Relaxed structures from a DFT study of the etch step (*P)2(*PH)GaBr → the surface without it + GaBr(g) (GaBr leaving; once the site has reacted with 1 HBr) on bare GaP(110)

They can include metastable forms and reference structures, such as a clean host or a free molecule. Learned potentials proposed many of the starting structures, and made any amorphous part.

A slab (BrGa30HP30), relaxed in r2SCAN+rVV10 with the first 24 atoms held:
62
Lattice="11.5331 0 0 0 10.8735 0 0 0 22.5" pbc="T T F"
P 1.923 1.507 6
P 5.767 1.509 6
P 9.61 1.507 6
P 1.922 6.945 6.001
P 5.767 6.945 6
P 9.611 6.945 6.001
Ga 0 0.376 6.609
Ga 3.845 0.375 6.609
Ga 7.688 0.375 6.609
Ga 0 5.812 6.609
Ga 3.845 5.813 6.609
Ga 7.689 5.813 6.609
Ga 1.923 2.694 8.055
Ga 5.767 2.695 8.055
Ga 9.611 2.694 8.055
P 0 4.058 8.123
P 3.844 4.06 8.124
P 7.689 4.06 8.124
Ga 1.922 8.131 8.055
Ga 5.767 8.131 8.055
Ga 9.611 8.131 8.055
P 0 9.496 8.125
P 3.844 9.496 8.125
P 7.689 9.496 8.125
P 1.924 1.375 10.04
P 5.76 1.358 10.022
P 9.615 1.37 10.044
Ga 0.002 5.434 10.045
Ga 3.838 5.45 10.045
Ga 7.691 5.454 10.041
P 1.916 6.825 10.05
P 9.62 6.82 10.041
Ga 7.696 10.872 10.042
P 5.764 6.83 10.056
Ga 0.008 10.866 10.056
Ga 3.828 10.855 10.075
Ga 5.756 2.754 11.916
Ga 1.924 2.657 12.04
Ga 9.616 2.688 12.02
P 0.006 4.04 11.953
P 3.822 4.067 11.968
P 7.7 4.058 11.954
Ga 1.937 8.133 12.049
Ga 9.633 8.124 12.033
P 0.009 9.51 11.996
P 3.833 9.529 12.012
P 7.693 9.469 11.952
Ga 5.729 8.135 12.066
Ga 7.841 0.3 13.481
Ga 0.03 0.391 13.531
Ga 0.003 5.79 13.469
Ga 3.837 5.822 13.495
Ga 7.689 5.814 13.465
P 5.748 1.29 13.78
Ga 3.673 0.051 13.917
P 9.635 1.539 14.121
P 1.909 1.563 14.113
P 1.905 6.931 14.097
P 5.776 6.927 14.106
P 9.616 6.929 14.08
H 5.889 2.151 14.894
Br 3.885 9.722 15.901

A slab (BrGa30HP30), relaxed in r2SCAN+rVV10 with the first 24 atoms held:
62
Lattice="11.5331 0 0 0 10.8735 0 0 0 22.5" pbc="T T F"
P 1.923 1.507 6
P 5.767 1.509 6
P 9.61 1.507 6
P 1.922 6.945 6.001
P 5.767 6.945 6
P 9.611 6.945 6.001
Ga 0 0.376 6.609
Ga 3.845 0.375 6.609
Ga 7.688 0.375 6.609
Ga 0 5.812 6.609
Ga 3.845 5.813 6.609
Ga 7.689 5.813 6.609
Ga 1.923 2.694 8.055
Ga 5.767 2.695 8.055
Ga 9.611 2.694 8.055
P 0 4.058 8.123
P 3.844 4.06 8.124
P 7.689 4.06 8.124
Ga 1.922 8.131 8.055
Ga 5.767 8.131 8.055
Ga 9.611 8.131 8.055
P 0 9.496 8.125
P 3.844 9.496 8.125
P 7.689 9.496 8.125
P 1.917 1.372 10.037
P 5.761 1.38 10.043
P 9.616 1.365 10.038
Ga 0.004 5.438 10.047
Ga 3.828 5.443 10.039
Ga 7.706 5.451 10.032
P 5.766 6.805 10.029
Ga 7.685 0.001 10.057
P 1.919 6.829 10.057
P 9.619 6.829 10.053
Ga 0.005 10.858 10.06
Ga 3.838 10.868 10.067
P 0.009 4.04 11.949
P 3.83 4.026 11.933
P 7.695 4.027 11.914
Ga 5.734 8.22 11.918
Ga 9.627 2.669 12.021
Ga 9.612 8.149 12.04
Ga 1.95 8.154 12.048
P 0.008 9.504 12.011
P 7.69 9.518 12.009
P 3.833 9.562 12.014
Ga 1.919 2.632 12.054
Ga 5.76 2.656 12.056
Ga 0.034 0.404 13.538
Ga 7.669 0.429 13.531
Ga 3.645 5.7 13.484
Ga 7.867 5.695 13.464
Ga 0 5.77 13.476
P 5.762 6.693 13.788
Ga 3.872 0.169 13.89
P 1.946 1.525 14.109
P 9.621 1.53 14.091
P 5.767 1.562 14.102
P 9.64 6.948 14.123
P 1.871 6.955 14.137
H 5.748 7.571 14.896
Br 4.008 9.586 15.76

A slab (BrGa30HP30), relaxed in r2SCAN+rVV10 with the first 24 atoms held:
62
Lattice="11.5331 0 0 0 10.8735 0 0 0 25" pbc="T T F"
P 1.923 1.507 6
P 5.767 1.509 6
P 9.61 1.507 6
P 1.922 6.945 6.001
P 5.767 6.945 6
P 9.611 6.945 6.001
Ga 0 0.376 6.609
Ga 3.845 0.375 6.609
Ga 7.688 0.375 6.609
Ga 0 5.812 6.609
Ga 3.845 5.813 6.609
Ga 7.689 5.813 6.609
Ga 1.923 2.694 8.055
Ga 5.767 2.695 8.055
Ga 9.611 2.694 8.055
P 0 4.058 8.123
P 3.844 4.06 8.124
P 7.689 4.06 8.124
Ga 1.922 8.131 8.055
Ga 5.767 8.131 8.055
Ga 9.611 8.131 8.055
P 0 9.496 8.125
P 3.844 9.496 8.125
P 7.689 9.496 8.125
P 1.924 1.375 10.04
P 5.76 1.358 10.022
P 9.616 1.37 10.044
Ga 0.002 5.434 10.045
Ga 3.839 5.45 10.045
Ga 7.691 5.454 10.041
P 1.916 6.825 10.05
P 9.62 6.82 10.041
Ga 7.696 10.872 10.042
P 5.764 6.83 10.056
Ga 0.008 10.866 10.056
Ga 3.828 10.855 10.074
Ga 5.756 2.754 11.916
Ga 1.924 2.657 12.04
Ga 9.616 2.688 12.02
P 0.006 4.04 11.953
P 3.823 4.066 11.968
P 7.7 4.057 11.954
Ga 1.937 8.133 12.05
Ga 9.634 8.124 12.034
P 0.01 9.51 11.996
P 3.833 9.529 12.012
P 7.694 9.469 11.952
Ga 5.73 8.135 12.066
Ga 7.842 0.301 13.481
Ga 0.031 0.391 13.531
Ga 0.003 5.789 13.468
Ga 3.838 5.821 13.495
Ga 7.689 5.813 13.465
P 5.749 1.29 13.78
Ga 3.673 0.051 13.917
P 9.635 1.539 14.121
P 1.91 1.563 14.113
P 1.905 6.93 14.097
P 5.776 6.926 14.106
P 9.616 6.928 14.08
H 5.89 2.151 14.893
Br 3.883 9.722 15.901
